Simulation summary

[DFT-r2SCAN] SrZnAl3 (I-4m2): λ_dip (reflectance) = 520 nm, R at the reflectance dip = 54 %
[DFT-r2SCAN] NaSi6 (Cmcm): λ_dip (reflectance) = 650 nm, R at the reflectance dip = 28 %
[DFT-r2SCAN] InMg2Y2 (R-3m): λ_dip (reflectance) = 460 nm, R at the reflectance dip = 43 %
[DFT-r2SCAN] Al2LiRh (Fm-3m): λ_dip (reflectance) = 520 nm, R at the reflectance dip = 31 %
[r²SCAN+rVV10] AmFrTe2 (R-3m): λ_dip (reflectance) = 500 nm, R at the reflectance dip = 16 %
[DFT-r2SCAN] NbS (niobium monosulfide) (P-6m2): λ_dip (reflectance) = 660 nm, R at the reflectance dip = 28 %
[DFT-r2SCAN] IrLa4Sn3 (Pmm2): λ_dip (reflectance) = 520 nm, R at the reflectance dip = 43 %
[DFT-r2SCAN] LaNi4Sc (F-43m): λ_dip (reflectance) = 740 nm, R at the reflectance dip = 59 %